crystal  symmetry  system  method  remark  result
amorphous HfO2 with 6.7 OH per nm²  -  reaction [C4H10O3P]H* + HfCl4 → [C4H10O3P]HfCl3* + HCl at a full inhibitor layer of butylphosphonic acid (bound by BuPO3H2 + OH* → PC4H10O3* + H2O; 3.3 per nm²), 1.19 nm² cell, gas at 10 Pa  transition-state theory on ωB97M-V//r2SCAN+rVV10  not checked against measurements; an unconfirmed saddle; one patch of a glass that a learned potential made; the separated products may be too high; with estimated vibrations  log10(net TOF / s⁻¹) at 150 °C, without competing reactions 4.1; log10(net TOF / s⁻¹) at 250 °C, without competing reactions 4.1; log10(net TOF / s⁻¹) at 350 °C, without competing reactions 4.1
the gas-phase dissociation TaF3Cl → TaF3 + Cl  -  -  PBE0-D3(BJ)//ωB97X-D3(BJ)  not checked against measurements  energy required to break the bond at T = 0 K 4.24 eV
the reaction WBr5* + Si* → WBr4* + SiBr* on Si-terminated tetragonal WSi2(112)  -  -  rev-vdW-DF2  this method puts whole depositions too far uphill; the surface itself rearranges  reaction energy with each species adsorbed separately -0.07 eV
beta-silicon nitride  P63/m, #176  V_N-Si_N associate, 3-fold Si-coordinated N site (mean distance 1.73 Å) and 3-fold Si-coordinated N site (mean distance 1.74 Å), total magnetic moment 0 μB for q = +2 and 1 μB for q = +1, metastable configuration for q = +1  DD-r2SCAN  such values missed their lab check  Franck–Condon shift d_FC in charge state +2, from the geometry of charge state +1 0.97 eV; mean number of phonons emitted (Huang–Rhys factor) on relaxing in charge state +2 from the charge +1 geometry 21; effective mode energy in charge state +2, one-dimensional +2/+1 configuration coordinate 39 meV; Franck–Condon shift d_FC in charge state +1, from the geometry of charge state +2 0.99 eV; mean number of phonons emitted (Huang–Rhys factor) on relaxing in charge state +1 from the charge +2 geometry 21; effective mode energy in charge state +1, one-dimensional +2/+1 configuration coordinate 40 meV
MFM capacitor at 0 V (ferroelectric: Pca21 Hf0.5Zr0.5O2 (111), both electrodes: Ir (111))  -  single-domain ordered-alloy film of 8 cation layers, abrupt interfaces, fcc-Ir coherently strained to the film, cubic fluorite as the polarization reference  PBEsol on r2SCAN+rVV10 geometries  not checked against measurements  out-of-plane electric field in the film (negative when opposite to the polarization) 0.6 MV/cm
anion dissociation (OsF2⁻ → OsF + F⁻, gas phase)  -  -  ωB97M-V//ωB97X-D3(BJ)  not checked against measurements; includes a large, rough spin-orbit shift  energy of dissociation at 0 K 4.24 eV
tetragonal SrTiO3  I4/mcm  Zr on Ti's site, charge 0  DFT (r2SCAN)  such values missed their lab check  initial-state E_B(defective) − E_B(pristine) for O 1s, averaged over 4 atoms 2.0 Å from the defect center -0.03 eV; initial-state E_B(defective) − E_B(pristine) for O 1s, averaged over 2 atoms 2.1 Å from the defect center -0.03 eV; O 1s binding energy shift relative to defect-free bulk in the initial-state approximation (single atom 4.2 Å from the defect centre) 0.04 eV
Si–O bond-breaking reaction with two HF in aqueous etching of SiO2, modeled by the Si(OH)2F-OSiH3 cluster  -  3 additional explicit water molecules, 1 M preassociated etchant, associative pathway  ωB97M-V/C-PCM//B3LYP-D4  this method missed its lab check  Δ‡G at 25 °C (greatest increase from the reactants or any preceding local minimum) 56.5 kJ/mol; log10 of the Eyring rate constant per bond (s⁻¹) at 25 °C and 1 M preassociated etchant 2.9
zirconium  P63/mmc, #194  Ru hopping between interstitial positions  PBEsol on r2SCAN geometries  not checked against measurements; activation energies built on it missed their lab check  E_m (3D) 0.26 eV
C54 TiSi2(001) with 7.6 N atoms per nm², deposited at random and annealed  -  mean of 2 samples, 157 Å² surface cell, with a the shortest axis and c the longest  PBEsol + Boltzmann transport  the same calculation in r2SCAN missed its lab check on pure metals; the bare face reconstructs in this cell  diffusivity of surface scattering, 1 - p (0 if perfectly specular) 0.808; excess resistivity × film thickness per surface, thick-film limit, mean over current directions 13.33 μΩ cm nm; dρ/d(1/t) per surface in the thick-film limit, J ∥ [100] 14.63 μΩ cm nm; dρ/d(1/t) per surface in the thick-film limit, J ∥ [010] 12.04 μΩ cm nm
gas-phase dissociative ionization e⁻ + BMe2(OiPr) → BMe2⁺ + OiPr + 2 e⁻  -  -  r2SCAN-D4//ωB97X-D3(BJ)  not checked against measurements  minimum energy thermochemically required for the reaction at 0 K 11.65 eV
bare TiN(100)  -  inhibitor layer of butylphosphonic acid (bound by BuPO3H2 → PC4H10O3* + ½ H2), 1.78 nm² cell, 0.6 molecules per nm²  r2SCAN+rVV10  its electronic state is in doubt  electronic work function (eWF) 2.83 eV
otherwise H-terminated 4H-SiC(000-1)  -  reaction CH3* → CH3(g) (desorption of a radical) at a surface C atom, H bonded to a neighbouring C, A = 0.98 nm² per cell  HSE06-D3(BJ)//r2SCAN+rVV10  not checked against measurements  energy cost of desorption 3.88 eV
an O vacancy near the interface of SiO2 on Si0.5Ge0.5(001) strained to Si  -  0.3 Å into the Si0.5Ge0.5 from interface 1, at a site bonded to 2 Si  hybrid DFT (HSE06)  one site in one model; shallow levels aren't counted  stable charge state for E_F from E_V to E_C in Si0.5Ge0.5 0.00 e
H* on Al-terminated RuAl(100) (* = surface-bound atom)  -  -  optB88-vdW//rev-vdW-DF2  the same calculation in rev-vdW-DF2 missed its lab check  H2(g)-referenced formation energy -0.25 eV
amorphous Ta2O5 surface with an OH density of 4.7 nm⁻²  -  reaction O-H* + Ru(EtCp)2 → O-Ru(EtCp)* + EtCpH (Ru(EtCp)2 = bis(ethylcyclopentadienyl)ruthenium) at a full inhibitor layer of bis(dimethylamino)dimethylsilane (bound by SiMe2(NMe2)2 + H* → SiC4H12N* + C2H7N; 3.1 per nm²), less one molecule per cell,, 1.27 nm² periodic slab model  rev-vdW-DF2//r2SCAN+rVV10  not checked against measurements; one patch of a glass that a learned potential made; the slab has a lower form  reaction energy from the separated reactants to the adsorbed products 0.90 eV; overall energy change of reaction from isolated reactants to isolated products 2.17 eV